Computed values

Within DLPNO-CCSD(T)/CBS//B3LYP-D4 plus ωB97M-V/SMD solvation, the aqueous cleavage of the Si-O bond of Si(OSiH3)(OH)2-OSiH3 (a cluster model of SiO2) by water (1 further explicit water, in pure water, associative path) (remark: this method missed its lab check; the change with temperature is unreliable) is found to have a log10 of the Eyring rate per bond in s⁻¹ (80 °C, in pure water) of -6.8 and a log10 of the Eyring rate per bond in s⁻¹ (160 °C, in pure water) of -4.9.